{"formula": "Ca4AlAs", "sg": "P4/mmm", "xc": "optB88-vdW", "E_f [eV/atom]": -0.6}